DFT results

Formula & Symmetry & Theory & Result \\
\hline
AsGe2Ni8 & Immm, no. 71 & DFT-r2SCAN & ħω_p (intraband, unscreened) 3.42 eV; minimum principal-axis bare plasma energy ħω_p,min 2.76 eV; lowest plasmon energy 18.39 eV; localized surface plasmon resonance quality factor −ε1/ε2 at 633 nm 0.48; percentage of solar radiation absorbed by an opaque slab 38 %; light transmittance τv of a 10 nm layer 31 % \\
TcOs & P-6m2 & DFT-r2SCAN & ħω_p (intraband, unscreened) 7.87 eV; minimum principal-axis bare plasma energy ħω_p,min 7.51 eV; lowest plasmon energy 10.70 eV; percentage of solar radiation absorbed by an opaque slab 34 %; light transmittance τv of a 10 nm layer 12 %; width of the photon-energy range with hyperbolic dispersion 0.00 eV \\
Al13Mg7 & P-3m1, no. 164 & DFT-r2SCAN & ħω_p (intraband, unscreened) 5.46 eV; minimum principal-axis bare plasma energy ħω_p,min 4.80 eV; lowest plasmon energy 13.95 eV; localized surface plasmon resonance quality factor −ε1/ε2 at 633 nm 1.6; percentage of solar radiation absorbed by an opaque slab 15 %; light transmittance τv of a 10 nm layer 12 % \\
Sb7Ti10 & P-31m, no. 162 & DFT-r2SCAN & ħω_p (intraband, unscreened) 1.92 eV; minimum principal-axis bare plasma energy ħω_p,min 1.82 eV; lowest plasmon energy 17.79 eV; localized surface plasmon resonance quality factor −ε1/ε2 at 633 nm 0.01; percentage of solar radiation absorbed by an opaque slab 46 %; light transmittance τv of a 10 nm layer 32 % \\